DFT results

K₄Pt₂Te₃Se in Cm, #8, +1.6% (100) biaxial strain, out-of-plane dimension fixed
functional: HSE06
calculated band gap: 1.5 eV

SrPbZrVO₆ in F4̄3m, #216, in the SrCaZrVO₆ lattice
functional: PBEsol
magnetization M: 0.1 μ_B/atom

SnGe4S3Te2 in R3m, +2.4% biaxial strain in the (0001) plane
functional: r2SCAN
perpendicular strain ε_⊥ along the (0001) normal: -3.554 %

RuCo₃Ni intermetallic in R3m, #160
functional: PET-OMat-S (machine-learned potential)
lowest optical-branch frequency at the BZ center (negative for an imaginary mode): 84.01 cm^-1

Ga₃Al₂P₂Sb₃ in I4̄m2, #119, shear strain of +4.5% between the [110] and [001] directions
functional: HSE06
calculated smallest valence-to-conduction band gap at the same k-point: 0.860 eV
E_strain: 7.992 meV atom⁻¹
shear stress: 2.247 GPa

BaSrPt₂Si₂ (barium strontium platinum silicide) in P6̄m2, #187
functional: OFR2
calculated band gap: 0.0 eV

Sr₂RuCuZn₆ intermetallic in C2/m, #12, +3% (001) biaxial strain, out-of-plane dimension fixed
functional: HSE06
density of states within about 0.2 eV of the Fermi energy: 0.309 states/eV per atom
E_strain: 13.20 meV atom⁻¹
direction-averaged in-plane stress σ_ip (positive for tension): 3.046 GPa

TiW2Mn in P4/nmm, +1.2% biaxial strain in the (001) plane
functional: MGGAC
power reflection coefficient at 589 nm: 54.51 %
real refractive index (589 nm): 4.087
extinction coefficient k at 589 nm: 3.171
real refractive index (193 nm): 1.237
extinction coefficient k at 193 nm: 3.030

Hf₂WS₂Se₄ in Cm, #8
functional: HSE06+D3(BJ)
remark: doubtful: it includes the strain energy of another functional's geometry
E_form: -1.1 eV/atom

Ti₂PtNiCu₂Al₂ in P4̄m2, #115
functional: HSE06
compression modulus: 168 GPa

GaB₃N₂P₂, free-standing 2D crystal, uniaxial ΔL/L_0 = -1% along the in-plane direction orthogonal to a shortest lattice vector
functional: HSEsol
remark: doubtful
ionization energy: 5.9 eV

Hf₅Al₂C₃ (hafnium aluminum carbide) in R3̄m, #166
functional: MACE-MPA-0 (machine-learned potential)
mean atomic volume: 16 Å³/atom

Sc₂Ni₃MnGe₄ (scandium nickel manganese germanide) in P4̄m2, #115
functional: MS-PBEl
remark: doubtful: it includes the strain energy of another functional's geometry
E_form: -0.6 eV/atom

In₂Ge₂Te₇ in Fd3̄m, #227
functional: r2SCAN
density of states within about 0.4 eV of the Fermi energy: 0.788 states/eV per atom

LaGaSe2 in Cm
functional: PBE0
calculated band gap: 1.5 eV

CoCu₇ intermetallic in P6̄m2, #187
functional: OFR2
density of states within about 0.2 eV of the Fermi energy: 0.502 states/eV per atom
spin polarisation near the Fermi level: -35.66 %
maximum spin magnetic moment on a single atom: 1.445 μB